crystal & space group & case & theory & remark & isotropic HFCC of ²⁹Si [MHz] & ²⁹Si anisotropic hyperfine parameter b (with A∥ = a + 2b) [MHz] \\
\hline
diamond cubic Si & Fd-3m & B on Si's site next to N on Si's site, charge -1, spin 1/2, about C3v symmetry, nucleus: Si with 1 B at 2.01 Å and 3 Si at 2.36 to 2.38 Å, 2.01 Å from the atom with the most spin, mean of 3 alike & PBEsol on HSE06 geometries & sensitive to the k-mesh; the isotropic part lacks core polarization & 13.4 & 0.19 \\